Computed values

Compound & System & Method & Remark & log10(net TOF / s⁻¹) at 150 °C, without competing reactions & log10(net TOF / s⁻¹) at 250 °C, without competing reactions & log10(net TOF / s⁻¹) at 350 °C, without competing reactions \\
\hline
methylated amorphous SiO₂ with 2.8 Si-CH₃/nm² and 1.4 OH/nm² (model of SiOCH) & reaction O-[C3H9Si]* + RuCpEt(CO)2 → O-Ru(C5H5)(CO)2* + [C3H9Si]Et (RuCpEt(CO)2 = dicarbonyl(cyclopentadienyl)(ethyl)ruthenium) at a full inhibitor layer of (dimethylamino)trimethylsilane (bound by SiMe3(NMe2) + H* → SiC3H9* + C2H7N; 0.7 per nm²), 1.45 nm² cell, gas at 10 Pa & transition-state theory on r2SCAN+rVV10 & not checked against measurements; a higher saddle may lie on the way; a spectator ligand has slipped on or left its metal; one patch of a glass that a learned potential made; the slab may have a lower form; with estimated vibrations & -37.8 & -30.9 & -26.2 \\
bare Ru(0001) & reaction HfI4 → HfI3* + I* at a full inhibitor layer of trimethoxy(propyl)silane (bound by Si(nPr)(OMe)3 → SiC6H15O3* + ½ H2; 1.9 per nm²), less one molecule per cell,, 1.57 nm² cell, gas at 10 Pa & transition-state theory on rev-vdW-DF2//r2SCAN+rVV10 & not checked against measurements; an unconfirmed saddle; the product can fall back, so it assumes a further step that takes 1 s; with estimated vibrations & -1.6 & -1.2 & -0.9 \\
a-Si₃N₄ with 4.3 NH₂/nm² and 4.3 NH/nm² & reaction N-H* + HfCpCl3 → N-Hf(C5H5)Cl2* + HCl (HfCpCl3 = trichloro(cyclopentadienyl)hafnium) at a full inhibitor layer of acetylacetone (enol) (bound by Hacac + NH2* → C5H7O2* + NH3; 3.4 per nm²), 1.16 nm² cell, gas at 10 Pa & transition-state theory on r2SCAN+rVV10 & not checked against measurements; from a constrained structure, not a true saddle; its edge-sharing tetrahedra may be unusually reactive; one patch of a glass that a learned potential made; the final products' energy is unknown; the slab has a lower form; with estimated vibrations & -62.8 & -51.5 & -43.8 \\
amorphous HfO₂ with 6.7×10¹⁴ OH/cm² & reaction [C4H9S]* + Hf(NMe2)4 → NMe2* + [C4H9S]Hf(NMe2)3 (Hf(NMe2)4 = tetrakis(dimethylamido)hafnium) at a full inhibitor layer of butanethiol (bound by BuSH + OH* → C4H9S* + H2O; 3.3 per nm²), less one molecule per cell,, 1.19 nm² cell, gas at 10 Pa & transition-state theory on ωB97M-V//r2SCAN+rVV10 & not checked against measurements; from a constrained structure, not a true saddle; in the adsorbed product the ligand only bridges to the surface; one patch of a glass that a learned potential made; other bonds change too; the products lie above the transition state; the top may be a constrained point on the way into the layer; with estimated vibrations & -0.5 & -1.0 & -0.6 \\
amorphous Al₂O₃ with 7.2×10¹⁴ OH/cm² & reaction [C4H12NSi]* + Mo(C6H6)2 → [C4H12NSi]Mo(C6H6)* + C6H6 at a full inhibitor layer of bis(dimethylamino)dimethylsilane (bound by SiMe2(NMe2)2 + H* → SiC4H12N* + C2H7N; 1.8 per nm²), 1.11 nm² cell, gas at 10 Pa & transition-state theory on rev-vdW-DF2//r2SCAN+rVV10 & not checked against measurements; a structure isn't fully relaxed; from a constrained structure, not a true saddle; one patch of a glass that a learned potential made; the slab has a lower form; the true top may be higher; with estimated vibrations & -20.9 & -16.7 & -13.9 \\
bare tungsten(110) & reaction [C2H3O2]* + HfCp2Cl2 → Cl* + [C2H3O2]Hf(C5H5)2Cl* (HfCp2Cl2 = dichlorobis(cyclopentadienyl)hafnium) at a full inhibitor layer of acetic acid (bound by AcOH → C2H3O2* + ½ H2; 7.4 per nm²), 1.48 nm² cell, gas at 10 Pa & transition-state theory on rev-vdW-DF2//r2SCAN+rVV10 & not checked against measurements; from a constrained structure, not a true saddle; the final products' energy is unknown; with estimated vibrations & -63.1 & -51.4 & -43.5 \\
pristine (100) surface of TiN & reaction Mo(PhEt)2 → Mo(PhEt)* + PhEt* (Mo(PhEt)2 = bis(ethylbenzene)molybdenum) at a full inhibitor layer of butanal (bound by butanal → C4H7O* + ½ H2; 5.6 per nm²), less one molecule per cell,, 1.78 nm² cell, gas at 10 Pa & transition-state theory on r2SCAN+rVV10 & not checked against measurements; from a constrained structure, not a true saddle; the final products' energy is unknown; with estimated vibrations & -91.1 & -74.1 & -62.4 \\